First-principles data

When RhGaCu$_{2}$O$_{4}$ in R$\bar{3}$m, no. 166 (temperature: 300) is calculated with r2SCAN, the r2SCAN Boltzmann-transport lattice thermal conductivity κ$_{l}$ along the best-conducting direction at 300 K is 50.79 W/m·K, the isotope-pure κ$_{ph}$ at T = 300 K, averaged over directions (BTE, r2SCAN) is 36.03 W/m·K, the four-phonon contribution to the total scattering rate of heat-carrying phonons at 300 K (BTE, r2SCAN) is 14 % and the r2SCAN BTE mean free path Λ$_{50}$ at 50% thermal conductivity accumulation at 300 K is 150.8 nm.
We ran r2SCAN on SrSiP$_{2}$O$_{8}$ in P$\bar{3}$, no. 147 (temperature: 300) and found that its r2SCAN Boltzmann-transport lattice thermal conductivity κ$_{l}$ along the best-conducting direction at 300 K is 5.97 W/m·K, its minimum over directions of the r2SCAN lattice thermal conductivity (LTC) at 300 K is 1.94 W/m·K, its lattice thermal conductivity anisotropy κ$_{max}$/κ$_{min}$ at 300 K (r2SCAN) is 3.1, its isotope-pure κ$_{ph}$ at T = 300 K, averaged over directions (BTE, r2SCAN) is 4.65 W/m·K, its mean relative phonon linewidth at 300 K (BTE, r2SCAN) is 2.5 % and its r2SCAN BTE mean free path Λ$_{50}$ at 50% thermal conductivity accumulation at 300 K is 4.1 nm.
When Cs$_{2}$SbO$_{6}$As in P2$_{1}$/m, no. 11 (temperature: 300) is calculated with r2SCAN, the r2SCAN Boltzmann-transport lattice thermal conductivity κ$_{l}$ along the best-conducting direction at 300 K is 2.55 W/m·K, the lattice thermal conductivity along the least conductive direction at 300 K (BTE, r2SCAN) is 0.50 W/m·K, the lattice thermal conductivity anisotropy ratio κ$_{max}$/κ$_{min}$ at 300 K (BTE, r2SCAN) is 5.11, the isotope-pure κ$_{ph}$ at T = 300 K, averaged over directions (BTE, r2SCAN) is 1.29 W/m·K, the mean relative phonon linewidth at 300 K (BTE, r2SCAN) is 4.9 % and the proportion of κ$_{L}$ due to wave-like phonon tunnelling at 300 K (Boltzmann equation, r2SCAN) is 17 %.
When Y3ONSe2 in C2/m is calculated with r2SCAN, the r2SCAN Boltzmann-transport lattice thermal conductivity κ$_{l}$ along the best-conducting direction at 300 K is 6.57 W/m·K, the r2SCAN BTE mean free path Λ$_{50}$ at 50% thermal conductivity accumulation at 300 K is 25.4 nm, the isotope-pure κ$_{ph}$ at T = 300 K, averaged over directions (BTE, r2SCAN) is 4.72 W/m·K and the four-phonon contribution to the total scattering rate of heat-carrying phonons at 300 K (BTE, r2SCAN) is 11 %.
We ran r2SCAN on Y$_{2}$O$_{3}$ (yttrium(III) oxide) in R$\bar{3}$c, no. 167 (temperature: 300) and found that its r2SCAN Boltzmann-transport lattice thermal conductivity κ$_{l}$ along the best-conducting direction at 300 K is 13.73 W/m·K, its lattice thermal conductivity along the least conductive direction at 300 K (BTE, r2SCAN) is 12.58 W/m·K, its lattice thermal conductivity anisotropy ratio κ$_{max}$/κ$_{min}$ at 300 K (BTE, r2SCAN) is 1.09, its isotope-pure κ$_{ph}$ at T = 300 K, averaged over directions (BTE, r2SCAN) is 13.35 W/m·K, its mean relative phonon linewidth at 300 K (BTE, r2SCAN) is 1.6 % and its proportion of κ$_{L}$ due to wave-like phonon tunnelling at 300 K (Boltzmann equation, r2SCAN) is 2 %.
We ran r2SCAN on ordered Hf$_{0.5}$Ti$_{0.5}$O$_{2}$ in Pca2$_{1}$, no. 29 (temperature: 300) and found that its r2SCAN Boltzmann-transport lattice thermal conductivity κ$_{l}$ along the best-conducting direction at 300 K is 2.97 W/m·K, its isotope-pure κ$_{ph}$ at T = 300 K, averaged over directions (BTE, r2SCAN) is 2.62 W/m·K, its four-phonon contribution to the total scattering rate of heat-carrying phonons at 300 K (BTE, r2SCAN) is 8 % and its r2SCAN BTE mean free path Λ$_{50}$ at 50% thermal conductivity accumulation at 300 K is 7.3 nm.
We ran r2SCAN on Dy$_{2}$O$_{2}$(SO$_{4}$) (dysprosium oxysulfate) in C2/c, no. 15 and found that its r2SCAN Boltzmann-transport lattice thermal conductivity κ$_{l}$ along the best-conducting direction at 300 K is 5.33 W/m·K, its r2SCAN BTE mean free path Λ$_{50}$ at 50% thermal conductivity accumulation at 300 K is 10.6 nm, its isotope-pure κ$_{ph}$ at T = 300 K, averaged over directions (BTE, r2SCAN) is 4.18 W/m·K and its four-phonon contribution to the total scattering rate of heat-carrying phonons at 300 K (BTE, r2SCAN) is 9 %.
When RbYBeF6 in P21/m is calculated with r2SCAN, the r2SCAN Boltzmann-transport lattice thermal conductivity κ$_{l}$ along the best-conducting direction at 300 K is 2.66 W/m·K, the r2SCAN BTE mean free path Λ$_{50}$ at 50% thermal conductivity accumulation at 300 K is 17.6 nm, the isotope-pure κ$_{ph}$ at T = 300 K, averaged over directions (BTE, r2SCAN) is 2.11 W/m·K and the four-phonon contribution to the total scattering rate of heat-carrying phonons at 300 K (BTE, r2SCAN) is 15 %.
We ran r2SCAN on delafossite copper scandium oxide in R$\bar{3}$m, no. 166 (temperature: 300) and found that its r2SCAN Boltzmann-transport lattice thermal conductivity κ$_{l}$ along the best-conducting direction at 300 K is 28.63 W/m·K, its isotope-pure κ$_{ph}$ at T = 300 K, averaged over directions (BTE, r2SCAN) is 22.67 W/m·K, its four-phonon contribution to the total scattering rate of heat-carrying phonons at 300 K (BTE, r2SCAN) is 19 % and its r2SCAN BTE mean free path Λ$_{50}$ at 50% thermal conductivity accumulation at 300 K is 69.5 nm.
We ran r2SCAN on spinel Rh$_{2}$MgO$_{4}$ (temperature: 300) and found that its r2SCAN Boltzmann-transport lattice thermal conductivity κ$_{l}$ along the best-conducting direction at 300 K is 55.21 W/m·K, its isotope-pure κ$_{ph}$ at T = 300 K, averaged over directions (BTE, r2SCAN) is 56.13 W/m·K, its four-phonon contribution to the total scattering rate of heat-carrying phonons at 300 K (BTE, r2SCAN) is 3 %, its r2SCAN BTE mean free path Λ$_{50}$ at 50% thermal conductivity accumulation at 300 K is 206.6 nm and its relative increase in r²SCAN κ$_{lat}$ at T = 300 K on removing phonon-isotope scattering is 1.7 %.
When BiSrO$_{2}$I in Cmcm, no. 63 (temperature: 300) is calculated with r2SCAN, the r2SCAN Boltzmann-transport lattice thermal conductivity κ$_{l}$ along the best-conducting direction at 300 K is 5.15 W/m·K, the isotope-pure κ$_{ph}$ at T = 300 K, averaged over directions (BTE, r2SCAN) is 3.23 W/m·K, the four-phonon contribution to the total scattering rate of heat-carrying phonons at 300 K (BTE, r2SCAN) is 12 % and the r2SCAN BTE mean free path Λ$_{50}$ at 50% thermal conductivity accumulation at 300 K is 17.3 nm.
We ran r2SCAN on PtSiS in P2$_{1}$/c, no. 14 and found that its r2SCAN Boltzmann-transport lattice thermal conductivity κ$_{l}$ along the best-conducting direction at 300 K is 33.10 W/m·K, its r2SCAN BTE mean free path Λ$_{50}$ at 50% thermal conductivity accumulation at 300 K is 221.3 nm, its isotope-pure κ$_{ph}$ at T = 300 K, averaged over directions (BTE, r2SCAN) is 28.69 W/m·K and its four-phonon contribution to the total scattering rate of heat-carrying phonons at 300 K (BTE, r2SCAN) is 3 %.
We ran r2SCAN on CaBiO2Br in Cmcm (temperature: 300) and found that its r2SCAN Boltzmann-transport lattice thermal conductivity κ$_{l}$ along the best-conducting direction at 300 K is 4.57 W/m·K, its isotope-pure κ$_{ph}$ at T = 300 K, averaged over directions (BTE, r2SCAN) is 2.95 W/m·K, its four-phonon contribution to the total scattering rate of heat-carrying phonons at 300 K (BTE, r2SCAN) is 14 % and its r2SCAN BTE mean free path Λ$_{50}$ at 50% thermal conductivity accumulation at 300 K is 7.1 nm.
We ran r2SCAN on BiScO4 in Cmmm (temperature: 300) and found that its r2SCAN Boltzmann-transport lattice thermal conductivity κ$_{l}$ along the best-conducting direction at 300 K is 32.25 W/m·K, its isotope-pure κ$_{ph}$ at T = 300 K, averaged over directions (BTE, r2SCAN) is 22.86 W/m·K, its four-phonon contribution to the total scattering rate of heat-carrying phonons at 300 K (BTE, r2SCAN) is 4 % and its r2SCAN BTE mean free path Λ$_{50}$ at 50% thermal conductivity accumulation at 300 K is 55.5 nm.
When LaZnPO in P4/nmm (temperature: 300) is calculated with r2SCAN, the r2SCAN Boltzmann-transport lattice thermal conductivity κ$_{l}$ along the best-conducting direction at 300 K is 9.84 W/m·K, the minimum over directions of the r2SCAN lattice thermal conductivity (LTC) at 300 K is 3.40 W/m·K, the lattice thermal conductivity anisotropy κ$_{max}$/κ$_{min}$ at 300 K (r2SCAN) is 2.9, the isotope-pure κ$_{ph}$ at T = 300 K, averaged over directions (BTE, r2SCAN) is 7.80 W/m·K, the average frequency-normalised phonon broadening at 300 K at the r2SCAN level is 2.0 % and the proportion of κ$_{L}$ due to wave-like phonon tunnelling at 300 K (Boltzmann equation, r2SCAN) is 2 %.
We ran r2SCAN on LiCu2TaS4 in P-42m (temperature: 300) and found that its r2SCAN Boltzmann-transport lattice thermal conductivity κ$_{l}$ along the best-conducting direction at 300 K is 6.78 W/m·K, its isotope-pure κ$_{ph}$ at T = 300 K, averaged over directions (BTE, r2SCAN) is 5.23 W/m·K, its four-phonon contribution to the total scattering rate of heat-carrying phonons at 300 K (BTE, r2SCAN) is 11 % and its r2SCAN BTE mean free path Λ$_{50}$ at 50% thermal conductivity accumulation at 300 K is 81.4 nm.
We ran r2SCAN on ZnLuAsO in R$\bar{3}$m, no. 166 (temperature: 300) and found that its r2SCAN Boltzmann-transport lattice thermal conductivity κ$_{l}$ along the best-conducting direction at 300 K is 4.63 W/m·K, its lattice thermal conductivity along the least conductive direction at 300 K (BTE, r2SCAN) is 2.97 W/m·K, its lattice thermal conductivity anisotropy ratio κ$_{max}$/κ$_{min}$ at 300 K (BTE, r2SCAN) is 1.56, its isotope-pure κ$_{ph}$ at T = 300 K, averaged over directions (BTE, r2SCAN) is 4.11 W/m·K, its average frequency-normalised phonon broadening at 300 K at the r2SCAN level is 3.0 % and its r2SCAN BTE mean free path Λ$_{50}$ at 50% thermal conductivity accumulation at 300 K is 22.4 nm.
We ran r2SCAN on GaZn$_{2}$CuS$_{4}$ in I$\bar{4}$, no. 82 (temperature: 300) and found that its r2SCAN Boltzmann-transport lattice thermal conductivity κ$_{l}$ along the best-conducting direction at 300 K is 16.13 W/m·K, its isotope-pure κ$_{ph}$ at T = 300 K, averaged over directions (BTE, r2SCAN) is 16.34 W/m·K, its four-phonon contribution to the total scattering rate of heat-carrying phonons at 300 K (BTE, r2SCAN) is 15 % and its r2SCAN BTE mean free path Λ$_{50}$ at 50% thermal conductivity accumulation at 300 K is 275.4 nm.
We ran r2SCAN on BaPt2O4 in Pnma (temperature: 300) and found that its r2SCAN Boltzmann-transport lattice thermal conductivity κ$_{l}$ along the best-conducting direction at 300 K is 20.53 W/m·K, its isotope-pure κ$_{ph}$ at T = 300 K, averaged over directions (BTE, r2SCAN) is 11.00 W/m·K, its four-phonon contribution to the total scattering rate of heat-carrying phonons at 300 K (BTE, r2SCAN) is 4 % and its r2SCAN BTE mean free path Λ$_{50}$ at 50% thermal conductivity accumulation at 300 K is 28.1 nm.
When monoclinic nickel diphosphide (temperature: 300) is calculated with r2SCAN, the r2SCAN Boltzmann-transport lattice thermal conductivity κ$_{l}$ along the best-conducting direction at 300 K is 57.76 W/m·K, the lattice thermal conductivity along the least conductive direction at 300 K (BTE, r2SCAN) is 26.50 W/m·K, the lattice thermal conductivity anisotropy ratio κ$_{max}$/κ$_{min}$ at 300 K (BTE, r2SCAN) is 2.18, the isotope-pure κ$_{ph}$ at T = 300 K, averaged over directions (BTE, r2SCAN) is 47.30 W/m·K, the mean relative phonon linewidth at 300 K (BTE, r2SCAN) is 0.3 % and the proportion of κ$_{L}$ due to wave-like phonon tunnelling at 300 K (Boltzmann equation, r2SCAN) is 0.0 %.
When π-HoBO3 (temperature: 300) is calculated with r2SCAN, the r2SCAN Boltzmann-transport lattice thermal conductivity κ$_{l}$ along the best-conducting direction at 300 K is 7.23 W/m·K, the isotope-pure κ$_{ph}$ at T = 300 K, averaged over directions (BTE, r2SCAN) is 6.17 W/m·K, the four-phonon contribution to the total scattering rate of heat-carrying phonons at 300 K (BTE, r2SCAN) is 5 % and the r2SCAN BTE mean free path Λ$_{50}$ at 50% thermal conductivity accumulation at 300 K is 94.2 nm.
We ran r2SCAN on M'-type lutetium orthotantalate (temperature: 300) and found that its r2SCAN Boltzmann-transport lattice thermal conductivity κ$_{l}$ along the best-conducting direction at 300 K is 6.11 W/m·K, its isotope-pure κ$_{ph}$ at T = 300 K, averaged over directions (BTE, r2SCAN) is 4.78 W/m·K, its four-phonon contribution to the total scattering rate of heat-carrying phonons at 300 K (BTE, r2SCAN) is 8 % and its r2SCAN BTE mean free path Λ$_{50}$ at 50% thermal conductivity accumulation at 300 K is 13.2 nm.
When zircon-type yttrium orthoarsenate in I4$_{1}$/amd, no. 141 (temperature: 300, grain: 20) is calculated with r2SCAN, the r2SCAN Boltzmann-transport lattice thermal conductivity κ$_{l}$ along the best-conducting direction at 300 K is 17.93 W/m·K, the isotope-pure κ$_{ph}$ at T = 300 K, averaged over directions (BTE, r2SCAN) is 13.41 W/m·K, the four-phonon contribution to the total scattering rate of heat-carrying phonons at 300 K (BTE, r2SCAN) is 5 % and the r2SCAN BTE mean free path Λ$_{50}$ at 50% thermal conductivity accumulation at 300 K is 35.9 nm.
We ran r2SCAN on ZrO2 in P42/nmc (temperature: 300, grain: 20) and found that its r2SCAN Boltzmann-transport lattice thermal conductivity κ$_{l}$ along the best-conducting direction at 300 K is 6.09 W/m·K, its lattice thermal conductivity along the least conductive direction at 300 K (BTE, r2SCAN) is 4.41 W/m·K, its lattice thermal conductivity anisotropy ratio κ$_{max}$/κ$_{min}$ at 300 K (BTE, r2SCAN) is 1.38, its isotope-pure κ$_{ph}$ at T = 300 K, averaged over directions (BTE, r2SCAN) is 5.55 W/m·K, its mean relative phonon linewidth at 300 K (BTE, r2SCAN) is 5.1 % and its proportion of κ$_{L}$ due to wave-like phonon tunnelling at 300 K (Boltzmann equation, r2SCAN) is 9 %.
We ran r2SCAN on HfLi$_{2}$Rb$_{2}$Se$_{4}$ in C222, no. 21 (temperature: 300) and found that its r2SCAN Boltzmann-transport lattice thermal conductivity κ$_{l}$ along the best-conducting direction at 300 K is 0.52 W/m·K, its lattice thermal conductivity along the least conductive direction at 300 K (BTE, r2SCAN) is 0.35 W/m·K, its lattice thermal conductivity anisotropy ratio κ$_{max}$/κ$_{min}$ at 300 K (BTE, r2SCAN) is 1.48, its isotope-pure κ$_{ph}$ at T = 300 K, averaged over directions (BTE, r2SCAN) is 0.47 W/m·K, its mean relative phonon linewidth at 300 K (BTE, r2SCAN) is 4.9 % and its proportion of κ$_{L}$ due to wave-like phonon tunnelling at 300 K (Boltzmann equation, r2SCAN) is 21 %.
We ran r2SCAN on TiYNaO$_{4}$ in P$\bar{4}$2$_{1}$m, no. 113 (temperature: 300) and found that its r2SCAN Boltzmann-transport lattice thermal conductivity κ$_{l}$ along the best-conducting direction at 300 K is 2.94 W/m·K, its isotope-pure κ$_{ph}$ at T = 300 K, averaged over directions (BTE, r2SCAN) is 2.47 W/m·K, its four-phonon contribution to the total scattering rate of heat-carrying phonons at 300 K (BTE, r2SCAN) is 15 % and its r2SCAN BTE mean free path Λ$_{50}$ at 50% thermal conductivity accumulation at 300 K is 15.3 nm.
When Cu$_{2}$Sr$_{2}$Li$_{3}$N$_{3}$ in Cmmm, no. 65 (temperature: 300) is calculated with r2SCAN, the r2SCAN Boltzmann-transport lattice thermal conductivity κ$_{l}$ along the best-conducting direction at 300 K is 15.32 W/m·K, the isotope-pure κ$_{ph}$ at T = 300 K, averaged over directions (BTE, r2SCAN) is 8.59 W/m·K, the four-phonon contribution to the total scattering rate of heat-carrying phonons at 300 K (BTE, r2SCAN) is 18 % and the r2SCAN BTE mean free path Λ$_{50}$ at 50% thermal conductivity accumulation at 300 K is 14.6 nm.
When monoclinic ScSr$_{2}$SbO$_{6}$ (temperature: 300) is calculated with r2SCAN, the r2SCAN Boltzmann-transport lattice thermal conductivity κ$_{l}$ along the best-conducting direction at 300 K is 3.80 W/m·K, the isotope-pure κ$_{ph}$ at T = 300 K, averaged over directions (BTE, r2SCAN) is 3.47 W/m·K, the four-phonon contribution to the total scattering rate of heat-carrying phonons at 300 K (BTE, r2SCAN) is 13 % and the r2SCAN BTE mean free path Λ$_{50}$ at 50% thermal conductivity accumulation at 300 K is 17.6 nm.
We ran r2SCAN on Mg$_{2}$SrAs$_{2}$ in P$\bar{3}$m1, no. 164 (temperature: 300, grain: 50) and found that its r2SCAN Boltzmann-transport lattice thermal conductivity κ$_{l}$ along the best-conducting direction at 300 K is 8.36 W/m·K, its isotope-pure κ$_{ph}$ at T = 300 K, averaged over directions (BTE, r2SCAN) is 8.31 W/m·K, its four-phonon contribution to the total scattering rate of heat-carrying phonons at 300 K (BTE, r2SCAN) is 8 %, its r2SCAN BTE mean free path Λ$_{50}$ at 50% thermal conductivity accumulation at 300 K is 37.7 nm and its fraction of bulk lattice thermal conductivity retained at a grain size of 50 nm at 300 K (r2SCAN) is 53 %.
We ran r2SCAN+rVV10 on BaI2 in Fm-3m (temperature: 300) and found that its r2SCAN Boltzmann-transport lattice thermal conductivity κ$_{l}$ along the best-conducting direction at 300 K is 1.24 W/m·K, its lattice thermal conductivity along the least conductive direction at 300 K (BTE, r2SCAN) is 1.24 W/m·K, its lattice thermal conductivity anisotropy ratio κ$_{max}$/κ$_{min}$ at 300 K (BTE, r2SCAN) is 1.00, its isotope-pure κ$_{ph}$ at T = 300 K, averaged over directions (BTE, r2SCAN) is 1.24 W/m·K, its mean relative phonon linewidth at 300 K (BTE, r2SCAN) is 5.0 % and its proportion of κ$_{L}$ due to wave-like phonon tunnelling at 300 K (Boltzmann equation, r2SCAN) is 8 %.
We ran r2SCAN on Ba$_{3}$TeO$_{6}$ (barium orthotellurate) in C2/c, no. 15 (temperature: 300) and found that its r2SCAN Boltzmann-transport lattice thermal conductivity κ$_{l}$ along the best-conducting direction at 300 K is 0.66 W/m·K, its isotope-pure κ$_{ph}$ at T = 300 K, averaged over directions (BTE, r2SCAN) is 0.60 W/m·K, its four-phonon contribution to the total scattering rate of heat-carrying phonons at 300 K (BTE, r2SCAN) is 26 % and its r2SCAN BTE mean free path Λ$_{50}$ at 50% thermal conductivity accumulation at 300 K is 0.7 nm.
We ran r2SCAN on Li2Si2O5 in Pbcn (temperature: 300) and found that its r2SCAN Boltzmann-transport lattice thermal conductivity κ$_{l}$ along the best-conducting direction at 300 K is 10.26 W/m·K, its isotope-pure κ$_{ph}$ at T = 300 K, averaged over directions (BTE, r2SCAN) is 8.52 W/m·K, its four-phonon contribution to the total scattering rate of heat-carrying phonons at 300 K (BTE, r2SCAN) is 14 % and its r2SCAN BTE mean free path Λ$_{50}$ at 50% thermal conductivity accumulation at 300 K is 65.4 nm.